DFT results

Task: estimate the PBE result for barium metatantalate (Pbam).
Answer: hole effective mass (harmonic mean over directions) 1.679 m0

Q: What does HSEsol give for GeBiSbSe4 (R3m) (remark: doubtful: the step to a band edge, which was taken from another method's bands, may not hold here)?
A: The calculated E_LUMO − E_HOMO is 0.191 eV.

Task: estimate the MACE-MPA-0 (machine-learned potential) result for MgSn2Zn9O12 (P31m).
Answer: volume per atom 13 Å^3/atom

Task: estimate the PBEsol result for the (10-10) face of Nb2CN (P-3m1) (5.2-Å-thick slab).
Answer: surface energy 2.6 J m-2